Computed values

At the SevenNet-0 (machine-learned potential) level, AlSiGeTaO8 [I-4m2] shows a formation enthalpy of -2.44 eV per atom.